Calculated properties

PET-OMAD-S (machine-learned potential) gives Mo2Ti3Ge3C8 [P3m1, no. 156] a bulk modulus of 177 GPa.
GGA-PBEsol gives KRbCs2Cl3F [Pm, no. 6] a bulk modulus of 10 GPa.
PET-MAD-S 1.6 (machine-learned potential) gives MgInF3 [Pm-3m, no. 221] a bulk modulus of 72 GPa.
GAM gives SnTi3C [Pm-3m, no. 221] a bulk modulus of 151 GPa.